With PBEsol, we obtain for a neutral vacancy on the tantalum sublattice (site 1 of 3) in Ta3NbC in P-1 (30-atom simulation cell) a near-Fermi-level density of states (DOS, window half-width ≈ 0.4 eV) of 0.672 states/eV per atom.

With r2SCAN, we obtain for Sr substituting for K in perovskite KNiF3 in Pm-3m (1 in 6) a computed largest Eg near the Fermi energy of 2.719 eV and a computed E_LUMO − E_HOMO of 0.000 eV. Experiment gives undoped KNiF3 (cubic perovskite, Pm-3m) a band gap of 6.2 eV (approximate value).